DFT results

InGaZnO4 in a low-density amorphous state at 4.75 g/cm³, O atom (bonded to 2 In and 1 Zn; 3.60 Å from the defect) at interstitial H (charge +1; as a hydroxyl; nearest metals In at 2.8 Å, In at 2.8 Å, Ga at 2.8 Å, In at 2.9 Å and Ga at 2.9 Å) by HSE06 on r2SCAN geometries (remark: such values missed their lab check; a learned potential made the glass) => C_Q(¹⁷O) 5.49 MHz